First-principles data

AgLaSbH (P4/nmm) by HSE06 hybrid DFT -> calculated band gap with spin-orbit coupling 0.00 eV
Ni$_5$Co$_4$ (I4/mmm) by r2SCAN meta-GGA -> nearest neighbours (Co–Co) 2.42 Å, nearest neighbours (Ni–Ni) 2.45 Å
CoZr$_4$Ge (P4/mcc) by r2SCAN meta-GGA -> mean Bader charge (Zr) 0.84 e, mean Bader charge (Co) -1.82 e, mean Bader charge (Ge) -1.56 e
ReSrH$_9$ (P6$_3$/mmc) by r2SCAN meta-GGA -> r2SCAN gap without the coupling 4.15 eV
RaSr2Mn2Si4O14 (C2) by r2SCAN+U -> electron mass (at 2° from c) 3.1 m_e, electron mass (along b) 7.9 m_e, electron mass (at 2° from the normal to the bc plane) 47 m_e
Sb$_2$Po$_2$Se (R-3m) by r2SCAN+rVV10 -> electrons per atom (filled shells, Se 4p) 4.5, band centre from the Fermi level (filled shells, Se 4p) -3.18 eV
CaTl$_2$F$_4$ (I4/mmm) by r2SCAN meta-GGA -> electron density of states mass 1.5 m_e, effective density of conduction states at 300 K 4.7e+19 per cm³, distance to the next conduction band 0.48 eV, hole mass 2.6 m_e, hole density of states mass 7.1 m_e, effective density of valence states at 300 K 4.7e+20 per cm³
TlAl(SO4)2 (P-3m1) by HSE06 hybrid DFT -> calculated least direct gap 6.79 eV, calculated band gap with spin-orbit coupling 6.35 eV, calculated least direct gap with spin-orbit coupling 6.48 eV
Sn$_8$Au$_3$Sr$_3$ (C2/m) by r2SCAN meta-GGA -> energy of formation -0.42 eV/atom
Ga$_4$CaBa (Immm) by r2SCAN meta-GGA -> plasma frequency 3.40 eV, rms Fermi velocity 5.27 ×10⁵ m/s, resistivity times mean free path 24.5 ×10⁻¹⁶ Ω m², lowest plasma frequency 2.31 eV, highest plasma frequency 4.03 eV, resistivity times mean free path along best axis 18.1 ×10⁻¹⁶ Ω m²
OsMg$_2$H$_6$ (Fm-3m) by r2SCAN meta-GGA -> bulk modulus 84 GPa
GaAmTeO6 (P-31c) by r2SCAN meta-GGA -> hole mass (in the ab plane) 10 m_e, hole mass (along c) 6.2 m_e